Computed values

PET-OMAD-S+D3(BJ) (machine-learned potential) predicts that a (0001)-oriented corundum-type In2S3 surface (11.7 Å thick) has a surface energy of 0.42 J/m2.
r2SCAN predicts that Ga2AlAs3 in Cmc21 has a volume of 22.8 Å³/atom.
PBEsol predicts that a (010) thin film of TaWSi4 (thickness ≈ 8 Å, indexed as {001} in the underlying tetragonal cell, As substituted for the outermost Si) has a calculated band gap of 0.00 eV.
HSE06 predicts that a sheet of Mn2NiPtCl8 (remark: not the ground state) has a magnetic moment of 1.00 μB/atom.